Computed values

| Formula | Case | Theory | Remark | Initial-state O 1s binding-energy shift (relative to its element's mean in the defect-free film) [eV] | Initial-state O 1s binding-energy shift (relative to the same atom without the defect) [eV] |
|---|---|---|---|---|---|
| InGaZnO₄ (amorphous) | O atom (bonded to 2 In, 1 Ga and 1 Zn; 2.78 Å from the defect) at interstitial H (charge -1; as a hydroxyl; nearest metals Ga at 2.4 Å, Zn at 2.7 Å, In at 2.7 Å, Ga at 2.9 Å and Ga at 3.0 Å) | r²SCAN | not checked against measurements; a learned potential made the glass; metals trap two of the electrons, and in HSE06 such forms are almost never as stable as charge +1; includes a lasting rearrangement of the glass; without the cell's charged background, about 0.2 eV higher per unit of positive charge; with the core hole its sign may differ | 0.90 | 0.21 |